r²SCAN gives cubic Hf<sub>4</sub>Ir<sub>7</sub>Ge<sub>6</sub> (Im-3m) a volume of 15.9 Å3/atom.